{"formula": "Si impurity at the bcc-W Σ13(431)[-111] STGB", "case": "substituting on the most compressed W site, one solute atom per 1.02 nm²", "xc": "r²SCAN", "remark": "this method missed its lab check", "dopant or impurity segregation energy, bulk W substitutional site as zero (negative if trapped) [eV]": -0.18}